Computed values

## tetragonal BeAg2SnS4(100) surface (I-42m, no. 121), 10.5 Å film
HISS results
conduction band minimum below the vacuum level: 4.32 eV

## PdPt2NiGe2 (P3m1)
HISS results
DOS within ~0.4 eV of EF: 0.245 states/eV per atom

## Ag2TcBr6, Zn_Ag center in a sheet, 1 in 8
HSE results
remark: doubtful: the cells may differ in a second way, such as a distortion that only some of them made, so their differences needn't come from the stated change
DOS within ~0.4 eV of EF: 0.412 states/eV per atom

## cubic ZrAu2Ga (Fm-3m, no. 225)
SevenNet-0 (machine-learned potential) results
remark: without LO-TO splitting
highest phonon wavenumber at q = 0 (without LO–TO splitting): 121 1/cm

## orthorhombic LaNpAu4Ge4 (Cmmm, no. 65)
HSE results
calculated bandgap energy: 0.00 eV

## rhombohedral Sc4Ir3(0001) surface (R-3m, no. 166), 7.3 Å film
r²SCAN+SOC results
calculated bandgap energy: 0.00 eV

## tetragonal rubidium calcium chloride(101) surface (P4/mbm, no. 127), 6.5 Å film
TASK results
ionisation energy: 6.29 eV

## monoclinic In3GaSe2S2 (Cm, no. 8), neutral V_In center (next to 1 Ga, 1 S and 2 Se), 24-atom cell
r²SCAN+D3(BJ) results
calculated largest energy gap near the Fermi level: 1.378 eV
calculated electronic gap between occupied and empty levels: 0.000 eV

## TiRh8, (110) film, about 11 Å thick ({100} on the underlying cubic axes)
HISS results
electron work function: 4.75 eV

## monoclinic Sn2GeTe2Se2 (C2/m, no. 12)
GGA-PBEsol results
calculated density: 6.285 g/cm³
mean NN distance: 2.838 Å
cell length a: 14.68 Å
lattice parameter b: 4.031 Å
lattice parameter c: 7.008 Å
angle β between the conventional lattice vectors a and c: 112.9 degrees

## orthorhombic PtPd5GeSi2(010) surface (Amm2, no. 38), 22.3 Å film
r²SCAN+SOC results
electron work function: 4.65 eV

## monoclinic TaIrO4(100) surface (C2/m, no. 12), 11.9 Å film
sX-LDA results
ionisation energy: 8.03 eV